Calculated properties

At the r²SCAN+SOC level, the (001) surface of Ag8In (space group I4/mmm) (8.3 Å film) shows a density of states within about 0.2 eV of the Fermi level of 0.356 states/eV per atom.